DFT results

RPBE gives a single Cu adatom at an A-type step on Cu(111) with Mg in every other edge site (remark: the adatom is metastable, as it's lower once it enters or rearranges the surface; the added element's arrangement is assumed) an energy at the lower step edge relative to the terrace of -0.467 eV. scalar-relativistic r2SCAN gives a two-atom system of uncharged He and Y in free space (lowest electronic state found, positive if the Y end is positive) a dipole moment at a separation of 1.3 Å of 0.58 D, a dipole moment at a separation of 1.4 Å of 0.16 D, a dipole moment at a separation of 1.5 Å of -0.22 D, a dipole moment at a separation of 1.6 Å of -0.54 D, a dipole moment at a separation of 1.8 Å of -1.01 D and a dipole moment at a separation of 2 Å of -1.27 D.